Simulation summary

An O atom (bonded to 2 In and 1 Zn; 3.00 Å from the defect) at interstitial H (charge -1; as H on metal; nearest metals In at 1.7 Å, Zn at 3.0 Å, Ga at 3.2 Å, Zn at 3.4 Å and Zn at 3.5 Å) in amorphous InGaZnO₄ quenched at 270 K/ps was studied in r2SCAN (remark: such values missed their lab check; a learned potential made the glass; usually not the lowest form at this charge), where its ¹⁷O QCC (C_Q) equals 5.95 MHz and its quadrupolar asymmetry parameter η_Q equals 0.16.

Within optB88-vdW on rev-vdW-DF2 geometries, an ordered monolayer of the thiol C11H25NS (R-SH → RS* + ½ H2, R = 11-aminoundecyl) on bare Au(111) surface (molecular coverage 3.92 nm⁻², 2 per periodic cell) (remark: not checked against measurements; noisy by about 0.05 eV; without the herringbone reconstruction) is found to have a substrate work function before coating of 5.51 eV.

Within PBE0-D3(BJ)//ωB97X-D3(BJ), gaseous GeMeI2 (name: diiodo(methyl)germanium) (remark: not checked against measurements; probably a little low, as the bonds to iodine come out too short) is found to have a VEA of 2.13 eV and an E(neutral) − E(anion) at the anion's equilibrium geometry of 3.37 eV.

a single Au adatom on one layer of pseudomorphic Au on Ru(0001) was studied in transition-state theory on r2SCAN+rVV10 (remark: not checked against measurements; the added element's arrangement is assumed; only a scale, as the barrier is under 3 kT), where its per-path rate constant for hopping in the lowest-barrier direction at 100 °C equals 7.4e+10 s⁻¹, its per-path rate constant for hopping in the lowest-barrier direction at 250 °C equals 1.6e+11 s⁻¹ and its per-path rate constant for hopping in the lowest-barrier direction at 400 °C equals 2.4e+11 s⁻¹.

the gas-phase ion-pair formation e⁻ + PtMe3(OH) → PtMe2(OH)⁻ + CH3⁺ + e⁻ was studied in r2SCAN-D4//ωB97X-D3(BJ) (remark: not checked against measurements), where its 0 K thermochemical limit for the reaction equals 10.07 eV.

Within RPBE on rescaled rev-vdW-DF2 geometries, C in place of one Si atom 4.2 Å below the Si-terminated MnP-type RhSi(011) surface (axes b < a < c) (remark: the same calculation in rev-vdW-DF2 missed its lab check on pure metals) is found to have a ΔE for host + CH₄(g) → host with C in place of one Si + 2 H₂(g) + Si(s) of 5.31 eV.

Within transition-state theory on rev-vdW-DF2//r2SCAN+rVV10 (no better than guessing on published processes), the initial uptake of tricarbonyl(trimethylenemethane)ruthenium after the inhibitor bis(dimethylamino)dimethylsilane (100 Pa; a full layer wherever it stays) on bare Ru(0001) vs. methylated amorphous SiO₂ standing in for SiOCH, σ(Si-CH₃) = 2.8 nm⁻², σ(OH) = 1.4 nm⁻² (precursor pressure of 10 Pa) (remark: this method missed its lab check on sticking probabilities; first steps on ideal surfaces, not a film's selectivity; one patch of a glass that a learned potential made; the slab may have a lower form; this approach missed its lab check on selectivity; uptake on Ru(0001) may be too high; uptake on SiOCH may be too high) is found to have a log10 of the relative uptake rate on Ru(0001) versus SiOCH at 250 °C of 7.8 and a log10 of the relative uptake rate on Ru(0001) versus SiOCH at 350 °C of 6.4.

gaseous Mo(CNMe) (name: (methyl isocyanide)molybdenum) was studied in ωB97M-V//ωB97X-D3(BJ) (remark: not checked against measurements; a ground state's spin is unsure; spin-contaminated), where its VEA equals 0.78 eV and its adiabatic electron affinity equals 0.83 eV.

the gas-phase reaction Ge(OEt)2 → Ge(OH)(OEt) + C2H4 was studied in CCSD(T)//PBE0-D3(BJ) (remark: not checked against measurements), where its Δ‡H at 298 K (one step) equals 266.4 kJ/mol.

An ordered monolayer of the phosphonic acid C6H6F9O3P (R-PO(OH)2 → RPO3H* + ½ H2, R = 1H,1H,2H,2H-perfluorohexyl) on bare Cu(111) (3.64 molecules per nm², 2 per cell) was studied in r2SCAN+rVV10 on rev-vdW-DF2 geometries (remark: this kind of calculation missed its lab check; such changes were mostly too negative), where its ΔWF upon coating equals 0.38 eV.

Within ωB97M-V/SMD//B3LYP-D4 with 12 explicit outer waters, the aqueous equilibrium [GaCl2(H2O)4]⁺ + Cl⁻ ⇌ [GaCl3(H2O)] + 3 H2O (remark: this method missed its lab check; the method's mean absolute error on like measurements is 1.8 log units) is found to have a log K for binding at 25 °C of -3.1 and a Δ_rG⦵(25 °C) of 17.4 kJ/mol.

An ordered monolayer of the phosphonic acid C11H25O3P (R-PO(OH)2 → RPO3H* + ½ H2, R = undecyl) on bare W(110) surface (molecular coverage 4.72 nm⁻², 1 per periodic cell) was studied in rev-vdW-DF2 (remark: this kind of calculation missed its lab check), where its adlayer thickness from the outermost atom of the uncoated surface to that of the adsorbates, disregarding hydrogen equals 15.2 Å.